{"formula": "the aqueous conversion of [RuF(OH)4(H2O)]⁻ (octahedral, triplet) to [RuF(OH)4]⁻ (trigonal bipyramidal, singlet)", "case": "balanced by liquid water", "xc": "LC-ωPBE-D3(BJ)/SMD//B3LYP-D4 with no outer waters", "remark": "not checked against measurements", "standard Gibbs energy change at 25 °C [kJ/mol]": 24.2}